compound & symmetry & case & method & acceptor level above the VBM [eV] & deepest defect level measured from the nearest band edge [eV] \\
\hline
K₂Pb₂O₃ & I2₁3 & N_O center & r2SCAN, against HSE06's band edges & 0.91 & 0.91 \\